At the r²SCAN level, monoclinic NaAg2F6 (space group C2/c, no. 15) shows a computed band gap of 0.06 eV.
At the r2SCAN+rVV10 level, monoclinic MnFeSe2I (space group P2, no. 3) shows a computed band gap of 0.60 eV.
At the r2SCAN+U level, triclinic CrVF8 (space group P-1, no. 2) shows a computed band gap of 1.64 eV.
Experimentally, YNbO4 (C2/c) has an optical gap of 4.3 eV (luminescence excitation spectrum). According to HSE06, YNbO4 (space group P2/c) has a computed band gap of 4.98 eV.
At the r2SCAN+rVV10 level, monoclinic CuCoAuSe3 (space group P2_1/c, no. 14) (ISPIN = 1) shows a computed band gap of 0.00 eV.
According to r2SCAN+rVV10, hexagonal NiIn2Sb3 (space group P6_3/mmc, no. 194) has a computed band gap of 0.00 eV.
According to r²SCAN, alpha-CaAlF5 (space group C2/c) has a computed band gap of 8.21 eV.
At the r²SCAN level, Hf2V5Ni3 (space group R-3m) shows a computed band gap of 0.00 eV.
According to HSE06, monoclinic ZnGeSb2 (space group P2_1/c, no. 14) has a computed band gap of 0.00 eV.
According to HSE06 with spin-orbit coupling, monoclinic HgSnS (space group P2_1/m, no. 11) has a computed band gap of 0.00 eV.
At the HSE06 level, triclinic BiMn3O6 (space group P-1, no. 2) shows a computed band gap of 0.93 eV.
At the HSE06 level, cubic ScNiAs (space group F-43m, no. 216) shows a computed band gap of 0.71 eV.
At the r²SCAN level, orthorhombic Ba2SmMgN3 (space group Pnma, no. 62) (remark: 4f levels left out) shows a computed band gap of 1.19 eV.
Measurements on WSi2 (hexagonal, P6222) find a band gap of 0.4 eV (film, from temperature dependence of resistivity, resistivity versus temperature). At the r²SCAN level, tetragonal WSi2 (space group I4/mmm) shows a computed band gap of 0.00 eV.
According to DD-r2SCANH with spin-orbit coupling, orthorhombic BiGaO3 (space group Cmcm, no. 63) has a computed band gap of 3.44 eV.
At the r²SCAN level, rhombohedral Sc2NiZn16 (space group R3m, no. 160) shows a computed band gap of 0.00 eV.
According to HSE06, triclinic La6Mg5Ti5O24 (space group P-1, no. 2) has a computed band gap of 4.10 eV.
According to r²SCAN, orthorhombic AuGe2O3(BO3) (space group Pnna, no. 52) has a computed band gap of 1.49 eV.
According to r²SCAN, triclinic Co3GaGe3 (space group P-1, no. 2) has a computed band gap of 0.00 eV.
At the r²SCAN level, Ba2In2SnN4 (space group C2/c) (no spin) shows a computed band gap of 1.20 eV.
At the r2SCAN+U level, tetragonal CuBe4O5 (space group P4_2/mmc, no. 131) shows a computed band gap of 1.89 eV.
According to HSE06, monoclinic Li23(O2)24 (space group C2/m, no. 12) has a computed band gap of 0.14 eV.
In the lab, Bi (phase not stated) shows a band gap of 0.8 eV (monolayer, planar honeycomb bonded to SiC(0001), topologically nontrivial gap). According to optB86b-vdW, Bi (space group P-3m1) (no spin) has a computed band gap of 0.00 eV.
At the r²SCAN level, trigonal Ga2ZrO3 (space group P-3, no. 147) shows a computed band gap of 1.32 eV.
At the r²SCAN level, orthorhombic La6Fe2Ga (space group Immm, no. 71) shows a computed band gap of 0.00 eV.
At the r²SCAN level, WFeSi2 (space group P4/nmm) shows a computed band gap of 0.00 eV.
At the HSE06 level, triclinic Ba3Sr4La3Gd3NiTe12 (space group P1, no. 1) shows a computed band gap of 0.00 eV.
At the r2SCAN+rVV10 level, BiAl3O6 (space group P-31m) shows a computed band gap of 3.32 eV.
At the HSE06 level, cubic NaLi7I8 (space group Fm-3m, no. 225) shows a computed band gap of 5.14 eV.
According to HSE06, rhombohedral Cd2NiO2(OH)2 (space group R-3m, no. 166) has a computed band gap of 2.34 eV.
At the r²SCAN level, orthorhombic ScCo2Pt (space group Pmmn, no. 59) shows a computed band gap of 0.00 eV.
At the r2SCAN+rVV10 level, rhombohedral VMn2Bi3 (space group R-3c, no. 167) shows a computed band gap of 0.00 eV.